Calculated properties

Calculations on the Sr2ScCrAsO3(001) surface [P4/nmm] (top layer O, then Sr) with DFT-r2SCAN yield a Δz of surface O (positive away from the slab center) of -0.01 Å.
Calculations on the (100) surface of Rh2P [Fm-3m] (ending in half a plane of P over 2 Rh) with DFT-r2SCAN yield a Δz of surface P (positive away from the slab center) of -0.35 Å.
With DFT-r2SCAN, we obtain for the Co3Ga2Ge2(001) surface [Immm] (top layer half a layer of Co, then Ga) a Δz of surface Co (positive away from the slab center) of -0.18 Å.
With r2SCAN+rVV10, we obtain for the Ca2Zn2Bi3(001) surface [C2/m] (top layer Ca, then Bi) a Δz of surface Ca (positive away from the slab center) of -0.29 Å.